SevenNet-l3i5 (machine-learned potential) run on zinc metagermanate (R32, #155) finished: shear modulus (Hill average) = 59.71 GPa, Young's modulus (Hill average) = 161.3 GPa, elastic constant C11 = 280.1 GPa, elastic constant C12 = 173.0 GPa, elastic constant C13 = 103.2 GPa, elastic constant C33 = 305.7 GPa